With DFT-PBEsol, we obtain for amorphous Ti₅₄Si₃₆C₁₀ (a-Ti₅₄Si₃₆C₁₀) (rapidly cooled from the liquid state) (remark: some light atoms bonded to each other; a learned potential made the glass) a min. C–C NN distance of 1.45 Å, a minimum C–Si interatomic distance of 1.83 Å, a minimum C–Ti interatomic distance of 1.99 Å, a min. Si–Si NN distance of 2.29 Å, a minimum Si–Ti interatomic distance of 2.33 Å and a min. Ti–Ti NN distance of 2.45 Å.